DFT results

half-Heusler TiIrSb [F-43m] / r2SCAN / energy offset between the first and second valence bands 0.00 eV